Simulation summary

| Formula | Symmetry | Case | Theory | Change of the net moment by a vacancy [μB] |
|---|---|---|---|---|
| TiGd2O5 | Pnma | neutral vacant O site (Va_O) | r2SCAN meta-GGA | 0.00 |